Calculated properties

Formula  Symmetry  Case  Method  Density of states within about 0.4 eV of the Fermi level [states/eV per atom]
Si5C  P2/m  As substituting for Si (site 3 of 5), 1 in 20  DFT (PBEsol)  0.144